Simulation summary

Crystal & Case & Theory & Average length of the bonds undergoing the stretching vibration [angstrom] \\
\hline
hydroxylated (101) face of α-cristobalite SiO$_2$ with 4.9 OH nm⁻² present as single silanols & band of the symmetric Ru-C stretch of CH bonded to two C and Ru (one mode per cell) at the reacting site before the step O-Ru(C5H5)* + H2O → O-Ru(OH)* + CpH (earlier: RuCp2 binds at O-H and loses Cp as CpH), 1.6 nm² surface cell & rev-vdW-DF2 & 2.127 \\